Simulation summary

Formula & Space group & Theory & ΔH_f [eV/atom] \\
\hline
TiRu2Al3 & Pm & PET-MAD-S 1.6 (machine-learned potential) & -0.51 \\
ordered Ba0.75Sr0.25Mg & #229 & hybrid DFT (HSE06) & -0.06 \\